Calculated properties

compound; symmetry; case; method; remark; result
dissociative attachment process e + WHF2 → F + WHF⁻ in the gas phase; -; -; CCSD(T)//ωB97X-D3(BJ); "not checked against measurements; a ground state's spin is unsure"; thermodynamic threshold energy at 0 K 4.59 eV
hexagonal La2O3; P-3m1; Na on La's site; DD-RSH-CAM; "r2SCAN misplaces the host's 4f levels; the host's gap may be too wide"; "charge-state transition level (0/2-) referenced to the VBM 2.17 eV; charge-state transition level (0/2-) under the CBM 4.11 eV"
reaction Si2H6* + Cl* → SiH3SiH2* + HCl* on Ni-terminated δ-Ni2Si(100) (axes b < a < c); -; -; optB88-vdW//rev-vdW-DF2; the same calculation in rev-vdW-DF2 missed its lab check; reaction barrier referenced to the separately adsorbed reactants 1.29 eV
a-HfO2 (6.7 OH/nm²); -; "surface O atom (bonded to H and Hf, and to Hf of the adsorbate; donating an H bond to O; level with the adsorbate-free surface's top heavy atom) beside intact adsorbed HfCp(NMe2)3, adsorbate coverage of 0.84 per nm²"; r2SCAN on r2SCAN+rVV10 geometries; "one small patch, and a learned potential made the glass; at best metastable, as a reacted form is lower; a bond of the surface opens"; "ground-state Bader charge of O -1.33 e; Q_Bader of O (final state, incl. core-hole charge) -1.04 e"
the gas-phase reaction Sc(C5Me5)3 → Sc(C5Me5)2 + C5Me5; -; -; ωB97M(2)//PBE0-D3(BJ); not checked against measurements; bond dissociation enthalpy, ΔH_298 161.1 kJ/mol
bare amorphous InGaZnO4; -; "F atom (in a molecule with no bond to the surface; bonded to Cl; 0.4 Å above the adsorbate-free surface's top heavy atom) of intact adsorbed ClF3, coverage 0.86 per nm²"; r2SCAN on r2SCAN+rVV10 geometries; "one small patch, and a learned potential made the glass; partly dissociated, with a bond stretched by over 18%; at best metastable, as a reacted form is lower"; ground-state Bader charge of F -0.43 e
Σ35 (513)[11-2] symmetric tilt grain boundary in CsCl-type RuAl; -; -; RPBE; not checked against measurements; work of separation of the interface 3.09 J m⁻²
(La, Mo) co-doped monoclinic HfO2 (P21/c) with 6.25% La and 3.12% Mo on the cation sites; -; σ = 0, single SQS configuration, Hf29La2MoO64; DFT-PBEsol; not checked against measurements; tr(ε∞)/3 5.11
β-Ga2O3; C2/m; N on O's site, threefold (two tetrahedral Ga neighbors) O site, charge -1, no free-carrier scattering, 1e20 defects/cm³; HSE06 (partly with r2SCAN force constants) + T-matrix and Boltzmann transport; "the same calculation in r2SCAN missed its lab check on dopants that give free carriers; the defect's scattering is probably a little low; the longest shear waves are probably too slow"; defect contribution to the mean phonon scattering rate at 1 THz 0.049 ns⁻¹
bare (111)-oriented copper surface; -; ordered monolayer of the phosphonic acid C8H19O3P (R-PO(OH)2 → RPO3* + H2, R = octyl), packing density 3.64 molecules/nm², 1 per supercell; r2SCAN+rVV10 on rev-vdW-DF2 geometries; not checked against measurements; "energy change per molecule on reaction of the gas with the uncoated surface (negative if energy is released) -1.19 eV; φ (uncoated substrate) 4.95 eV"
α-cristobalite SiO2(101) with 4.9 single silanols per nm²; -; "Hf atom (in Cl3HfOZn; bonded to O and 3 Cl) of the adsorbed product of the step Zn-O-H* + HfCl4 → Zn-O-HfCl3* + HCl (earlier: ZnMe2 binds at O-H and loses Me as CH4, then H2O replaces the grafted group's Me with OH, releasing CH4), coverage 0.61 per nm²"; PBEsol ΔSCF on r2SCAN+rVV10 geometries; "not checked against measurements; the product may have lower forms; less sure for a transition metal in a compound"; Hf 4f7/2 XPS peak shift in binding energy, referenced to Hf with 4 bonded Cl neighbours in HfCl4 vapour -1.45 eV
gas-phase dissociative ionization e⁻ + HfF4(thf) → HfF4⁺ + THF + 2 e⁻; -; thf: tetrahydrofuran; B2GP-PLYP-D3(BJ)//ωB97X-D3(BJ); not checked against measurements; thermodynamic threshold energy at 0 K 15.38 eV
H-terminated Ge(100)-(2×1), one H per surface dimer atom; -; reaction Ge-H* + BuSH → Ge-SBu* + H2 (BuSH = butanethiol), 1.28 nm² supercell; r2SCAN+rVV10; -; "H-H separation at the saddle point (bond formed in the reaction) 1.00 angstrom; S–Ge separation at the saddle point for the bond that forms 2.62 angstrom; Ge–H separation at the saddle point for the bond that breaks 1.87 angstrom; S–H separation at the saddle point for the bond that breaks 1.64 angstrom; lower limit on the imaginary-mode wavenumber at the TS 1258 cm-1"
P on Si's site with added H near the interface of HfO2/SiO2 on Si0.75Ge0.25(001) strained to Si; -; 3.1 Å from interface 1 into the Si0.75Ge0.25, whose upper (001) face abuts SiO2; HISS; "one site in one model; shallow levels aren't counted; the passivant doesn't stay bonded at the defect"; "stable charge state q at EF = EV (Si0.75Ge0.25) 2 e; q(EF = E_CBM), Si0.75Ge0.25 0.00 e"
interstitial H in a non-crystalline In-Ga-Zn mixed oxide (In:Ga:Zn = 10:1:1 by moles of metal); -; H sitting 1.63 Å from the Ga it is bonded to, first O neighbour of H at 2.56 Å, defect in the -1 charge state; DFT-r2SCAN; "a learned potential made the glass; this method's wavenumbers just missed their lab check"; "ω_max of H (harmonic) 1617 cm-1; net charge on H by Bader partitioning -0.46 e"
SiH2Cl2 adsorbate on the silicon-terminated (111) face of CoSi2 already covered by 16.1 additional silicon atoms per square nanometer; -; surface cell area 1.12 nm²; r2SCAN+rVV10//rev-vdW-DF2; the same calculation in rev-vdW-DF2 missed its lab check on clean surfaces; "adsorption energy E_ads (negative = bound) -0.34 eV; change in adsorbate binding energy from the clean surface (positive = weakened, negative = strengthened) 0.03 eV"
clean NiSi(010) (Pnma setting, b the shortest axis); -; "F atom (bonded to Si of the surface; one of 2 alike) of reacted octafluorocyclobutane (split into C4F6 (with no bond to the surface) and 2 × F (on Si)), adsorbate coverage of 0.89 per nm²"; r2SCAN+rVV10; "the thin slab distorts; the surface is metastable, as it has a lower form; other products may be lower"; "adsorbate–substrate bond distance d(F–Si) 1.61 angstrom; height along the surface normal, measured from the adsorbate-free slab's topmost heavy atom 1.6 angstrom"
amorphous Si3N4 substrate covered with NH2 at 4.3 per nm² and NH at 4.3 per nm²; -; "etch step (*N)2SiF2 + HF(g) → (*N)SiF3 + *NH (HF breaking the Si-N back bond, with a neighbouring group of the surface as the proton's relay; once the site has reacted with 1 HF; the site also has a dative bond to *NH), at the Si that starts bonded to F at 1.64, F at 1.68, N at 1.86, N at 1.96 and N at 1.97 Å, whose 1.86 Å bond breaks, 1.16 nm² cell"; HSE06-D3(BJ)//r2SCAN+rVV10; "not checked against measurements; one patch of a glass that a learned potential made; one site of one small amorphous model; the surface is metastable, as it has a lower form"; "E_ads of the reactant (negative if bound) -0.85 eV; reaction energy from separated reactants to product at the most favorable site found -4.03 eV"
a-InGaZnO (In:Ga:Zn = 1:1:4); -; Zn atom (bonded to 5 O at 1.89 to 2.36 Å), quenched, defect-free, sample ID 1; LAK on r2SCAN geometries; "such values missed their lab check; a learned potential made the glass; the sign means little, as η is near 1"; ⁶⁷Zn quadrupole coupling constant (C_Q) -30.8 MHz
breakup of the free negative ion SnH(NH2)2⁻ into Sn(NH2)2⁻ and H fragments; -; -; ωB97M-V//ωB97X-D3(BJ); not checked against measurements; E_diss at 0 K 2.84 eV
natively oxidised tungsten (modelled by amorphous WO3 with 4.1 OH per square nanometre) against amorphous HfO2 with 6.7 OH per square nanometre; -; "initial uptake of tetrakis(dimethylamido)hafnium after the inhibitor acetylacetone (enol) (100 Pa; a full layer wherever it stays), P_prec = 10 Pa"; transition-state theory on optB88-vdW//r2SCAN+rVV10 (no better than guessing on published processes); "r2SCAN+rVV10 missed its lab check on sticking probabilities; first steps on ideal surfaces, not a film's selectivity; one patch of a glass that a learned potential made; the limits are for a further step that takes 1 s or no time; this approach missed its lab check on selectivity; uptake on HfO2 may be too low; uptake on oxidised W is rough"; "lower bound of log10 of the oxidized-W-to-HfO2 uptake-rate ratio at 150 °C 12.4; lower bound of log10 of the oxidized-W-to-HfO2 uptake-rate ratio at 250 °C 12.0; lower bound of log10 of the oxidized-W-to-HfO2 uptake-rate ratio at 350 °C 11.8; upper estimate of the log10 relative uptake rate, surface-oxidized W versus HfO2, at 150 °C 18.5; upper estimate of the log10 relative uptake rate, surface-oxidized W versus HfO2, at 250 °C 19.7; upper estimate of the log10 relative uptake rate, surface-oxidized W versus HfO2, at 350 °C 18.9"
AlN; P63mc; Mg on Al's site at the threading screw (c-type) dislocation, Burgers vector [0001], line along [0001], lowest core structure found, one defect per 10.0 Å of line; HSE06 on r2SCAN geometries; the same calculation in r2SCAN missed its lab check in Si; "dislocation binding energy of the defect with charge -1, positive if attractive 1.91 eV; dislocation binding energy of the defect with charge 0, positive if attractive 3.33 eV"
aqueous conversion of [Fe(H2PO2)(H2O)5]²⁺ (octahedral, sextet, ligand bound by 1 O) to [Fe(H2PO2)(H2O)6]²⁺ (pentagonal bipyramidal, sextet, ligand bound by 1 O); -; "balanced by liquid water; ligand, in any protonation state: hypophosphite"; PBE0-D3(BJ)/SMD//B3LYP-D4 with no outer waters; not checked against measurements; Gibbs energy change under standard-state conditions at 25 °C 42.4 kJ/mol
amorphous In-Zn oxide (In:Zn = 2:1); -; "In atom (neighbours O at 2.11, 2.14 and 2.19 Å; H at 1.91 Å; nearest metal Zn at 3.06 Å; 1.91 Å from the defect) with the most spin in its sphere at an O vacancy holding one H (charge 0; as H on metal; the missing O was bonded to 3 In; nearest metals In at 2.0 Å, In at 2.0 Å, In at 2.7 Å, In at 3.4 Å and In at 3.5 Å)"; HSE06 on r2SCAN geometries; "not checked against measurements; a learned potential made the glass; it may ionize in a larger cell; this method's Ga and In couplings were 30 to 70% too small in two measured radicals; the isotropic part lacks core polarization; this form is never the stable one in HSE06"; "isotropic ¹¹⁵In HFCC 2604 MHz; ¹¹⁵In HFCC (smallest-magnitude principal component) 2513 MHz; intermediate-magnitude principal value of the ¹¹⁵In hyperfine tensor 2515 MHz; largest-magnitude principal value of the ¹¹⁵In hyperfine tensor 2782 MHz"
non-crystalline Co35Al65; -; melt-and-quench method; DFT-PBEsol; a learned potential made the glass; "typical Co–Co nearest-neighbor distance 2.63 angstrom; typical nearest-neighbor distance dNN from Co sites to Al atoms 2.35 angstrom; typical Al–Al nearest-neighbor distance 2.60 angstrom"
Ti; P63/mmc; Cu migration by the interstitial mechanism; DFT-r2SCAN; -; "transition-state copper magnetic moment 0.0 μ_B; transition-state relaxation volume 14.7 Å3; nearest copper-titanium distance at the transition state 2.27 angstrom"
bare GaP(110); -; -; r2SCAN+rVV10; a thin slab's edges, which may be those of its other face; "VBM energy with respect to the vacuum level -5.57 eV; conduction band edge energy on the absolute vacuum scale -4.36 eV"
orthorhombic Ni5Al3; Cmmm; Al on the Ni site, 4-fold Wyckoff position with 2mm symmetry, in the setting with a < b; PBEsol + dilute-defect thermodynamics with r2SCAN vibrations; not checked against measurements; "log10 of the equilibrium defect site fraction (per lattice site) at 400 °C, on-stoichiometry -11.7; base-10 logarithm of the equilibrium number of defects per lattice site at 400 °C in off-stoichiometric material with 0.2 at.% excess aluminum -10.4; base-10 logarithm of the equilibrium number of defects per lattice site at 400 °C in off-stoichiometric material with 0.2 at.% excess nickel -13.0"
0.25 ML O(fcc)/Ir(111)-(2×2); -; "C atom (bonded to N and 2 C; C-N 1.36 Å, C-C 1.40 to 1.41 Å) of intact adsorbed benzotriazole, adsorbate coverage of 0.98 per nm²"; PBEsol ΔSCF on r2SCAN+rVV10 geometries; its lab check passed, but had no case like this; EB(C 1s) (EF = 0, calibrated to one experimental line) 285.38 eV
[Ti(C7H5O2)(OH)3(H2O)2] in aqueous solution; -; "distorted octahedral, singlet, ligand bound by 1 carboxyl O; ligand, in any protonation state: benzoate"; B3LYP-D4/C-PCM with no outer waters; -; "titanium–carboxyl oxygen bond length 2.018 angstrom; length of the shortest Ti–OH bond 1.826 angstrom; Ti–OH bond length (max) 1.846 angstrom; distance from Ti to the nearest coordinated water oxygen 2.196 angstrom; longest Ti–OH2 bond length 2.324 angstrom"
the gas-phase dissociation MoF2Cl⁺ → MoFCl⁺ + F; -; -; ωB97M-V//ωB97X-D3(BJ); not checked against measurements; E_diss at 0 K 4.80 eV
coherently strained Ni on Pd(110); -; -; rev-vdW-DF2; the same calculation in r2SCAN+rVV10 missed its lab check on wetting; "wetting energy per atom for monolayer 1 (relative to unstrained bulk metal, negative if wetting is favorable) 0.19 eV; per-atom energy of added monolayer 2 with the unstrained bulk metal as zero 0.52 eV; surface energy change Δγ at 1 ML, with the film metal referenced to its bulk 0.28 J m⁻²; ΔE_bury per atom (first ML beneath one substrate layer) 0.04 eV"